* amorphous SiO2 with 4.1 OH per nm², reaction AlH3(NMe3) → AlH3* + NMe3 (AlH3(NMe3) = trihydrido(trimethylamine)aluminium) at a full inhibitor layer of (dimethylamino)trimethylsilane (bound by SiMe3(NMe2) + H* → SiC3H9* + C2H7N; 2.8 per nm²), 1.45 nm² cell: ωB97M-V//r2SCAN+rVV10 (remark: not checked against measurements; one patch of a glass that a learned potential made; the slab has a lower form) reaction energy between isolated reactants and isolated products 0.58 eV
* Ge(100)-(2×1):H with one H per dimer atom, reaction Ge-H* + MoO2Cl2 → Ge-Cl* + MoHO2Cl, 1.28 nm² cell: HSE06-D3(BJ)//r2SCAN+rVV10 (remark: not checked against measurements) final-state energy with products adsorbed, relative to reactants at infinite separation -0.13 eV, reaction energy between isolated reactants and isolated products 0.55 eV, desorption energy of the gaseous by-product 0.67 eV
* amorphous MoO$_3$ slab with a surface OH density of 4.1 per nm², modeling the native oxide on molybdenum, reaction Hf(MeCp)2Me2 → C14H19Hf* + H* (by C-H scission; Hf(MeCp)2Me2 = dimethylbis(methylcyclopentadienyl)hafnium), 1.46 nm² cell: optB88-vdW//r2SCAN+rVV10 (remark: not checked against measurements; one patch of a glass that a learned potential made) final-state energy with products adsorbed, relative to reactants at infinite separation -1.07 eV
* amorphous WO3 with 4.1 OH per nm² (a model of tungsten's native oxide), carrying the product of O-H* + Ru(EtCp)(dmpd) → O-Ru(EtCp)* + Hdmpd, reaction Ru(EtCp)* + H2 → RuH* + EtCpH, 1.46 nm² cell: rev-vdW-DF2//r2SCAN+rVV10 (remark: not checked against measurements; a structure isn't fully relaxed; one patch of a glass that a learned potential made; the precursor's own reaction is doubtful) reaction energy between isolated reactants and isolated products 3.57 eV, desorption energy of the gaseous by-product 3.52 eV
* native oxide of Co metal (wurtzite CoO(0001) model, 5.7 bridging OH groups per nm²), reaction [C6H6N]* + MoO2Cl2 → Cl* + [C6H6N]MoO2Cl at a full inhibitor layer of aniline (bound by aniline + OH* → C6H6N* + H2O; 3.6 per nm²), less one molecule per cell,, 1.40 nm² cell: HSE06-D3(BJ)//r2SCAN+rVV10 (remark: not checked against measurements; other bonds change too) reaction energy between isolated reactants and isolated products -0.42 eV
* clean (110) surface of molybdenum, reaction MoF6 → MoF4* + F* + F* at a full inhibitor layer of aniline (bound by aniline → C6H6N* + ½ H2; 2.6 per nm²), less one molecule per cell,, 1.54 nm² cell: optB88-vdW//r2SCAN+rVV10 (remark: not checked against measurements) final-state energy with products adsorbed, relative to reactants at infinite separation -3.90 eV
* clean (10$\bar{1}$0) surface of ruthenium, reaction [C5H14NSi]* + HfCl4 → Cl* + [C5H14NSi]HfCl3* at a full inhibitor layer of (dimethylamino)trimethylsilane (bound by SiMe3(NMe2) → SiC5H14N* + ½ H2; 2.2 per nm²), 0.92 nm² cell: optB88-vdW//r2SCAN+rVV10 (remark: not checked against measurements; a product has no bond to the surface, and might desorb; its electronic state is in doubt; r2SCAN+rVV10's magnetism here may be an artefact) final-state energy with products adsorbed, relative to reactants at infinite separation -0.53 eV
* clean TiN(100), reaction Ru(tmm)(CO)3 → Ru(tmm)(CO)2* + CO* (Ru(tmm)(CO)3 = tricarbonyl(trimethylenemethane)ruthenium) at a full inhibitor layer of phenylphosphonic acid (bound by PhPO3H2 → PC6H6O3* + ½ H2; 4.5 per nm²), less one molecule per cell,, 1.78 nm² cell: r2SCAN+rVV10 (remark: not checked against measurements) final-state energy with products adsorbed, relative to reactants at infinite separation 0.10 eV
* hydroxylated monoclinic ZrO2(-111), with 4.5 bridging OH per nm², carrying the product of Ru(chd)(CO)3 → Ru(chd)(CO)2* + CO, reaction Ru(chd)(CO)2* + H2 → RuH(CO)2(chd·H)*, 1.33 nm² cell: r2SCAN+rVV10 (remark: not checked against measurements; other bonds change too; the path runs on past a lower product; the reference surface relaxed to a lower form) final-state energy with products adsorbed, relative to reactants at infinite separation 0.63 eV
* hydroxylated ($\bar{1}$11) surface of monoclinic HfO$_2$ with terminal and bridging OH coverages of 2.3 and 2.3 nm⁻², respectively, reaction MoO2Cl2 → MoO2Cl* + Cl* at a full inhibitor layer of (dimethylamino)trimethylsilane (bound by SiMe3(NMe2) + H* → SiC3H9* + C2H7N; 3.1 per nm²), 1.31 nm² cell: rev-vdW-DF2//r2SCAN+rVV10 (remark: not checked against measurements; in the adsorbed product the ligand only bridges to the surface) final-state energy with products adsorbed, relative to reactants at infinite separation -0.20 eV
* model Ru native oxide: disordered RuO$_2$ overlayer on Ru(0001), 3.8 OH per nm², reaction HfCp2Cl2 → Hf(C5H5)2Cl* + Cl* (HfCp2Cl2 = dichlorobis(cyclopentadienyl)hafnium), 1.57 nm² cell: RPBE//r2SCAN+rVV10 (remark: not checked against measurements; its electronic state is in doubt; one patch of a glass that a learned potential made) final-state energy with products adsorbed, relative to reactants at infinite separation 0.58 eV
* clean (110) surface of tungsten, reaction MoF6 → MoF5* + F* at a full inhibitor layer of aniline (bound by aniline → C6H6N* + ½ H2; 2.7 per nm²), less one molecule per cell,, 1.48 nm² cell: optB88-vdW//r2SCAN+rVV10 (remark: not checked against measurements) final-state energy with products adsorbed, relative to reactants at infinite separation -4.35 eV
* rutile SnO$_2$(110), hydroxylated (terminal OH: 4.7 nm⁻², bridging OH: 4.7 nm⁻²), reaction O-H* + HfCl4 → O-HfCl3* + HCl at a full inhibitor layer of (dimethylamino)trimethylsilane (bound by SiMe3(NMe2) + H* → SiC3H9* + C2H7N; 2.3 per nm²), 1.29 nm² cell: optB88-vdW//r2SCAN+rVV10 (remark: not checked against measurements; sensitive to the slab's thickness) reaction energy between isolated reactants and isolated products 0.29 eV
* hydroxylated hexagonal La$_2$O$_3$(0001) (10.0 OH/nm²), reaction Ru(dmbd)(CO)3 → RuC9H10O3* (in which the surface's O-H bond parts; Ru(dmbd)(CO)3 = tricarbonyl(2,3-dimethylbutadiene)ruthenium), 1.20 nm² cell: ωB97M-V//r2SCAN+rVV10 (remark: not checked against measurements; the slab has a lower form; the surface has many forms, and lower ones may exist) final-state energy with products adsorbed, relative to reactants at infinite separation -1.03 eV
* clean (111) surface of copper, reaction Si(OH)(OtBu)3 → Si(OtBu)3* + OH* (Si(OH)(OtBu)3 = tris(tert-butoxy)(hydroxy)silane), 1.48 nm² cell: rev-vdW-DF2//r2SCAN+rVV10 (remark: not checked against measurements) reaction energy to the adsorbed products relative to the separated reactants (annealed surface) 0.18 eV
* Si$_{0.5}$Ge$_{0.5}$(100) with OH on each dimer's Si and H on its Ge, on alternate sides of the row, reaction MoO2Cl2 → MoO2Cl* + Cl* (opening one of the surface's Si-Ge bonds), 1.22 nm² cell: r2SCAN+rVV10 (remark: not checked against measurements; a structure isn't fully relaxed; its electronic state is in doubt; one random arrangement of the alloy; other bonds change too) final-state energy with products adsorbed, relative to reactants at infinite separation -0.83 eV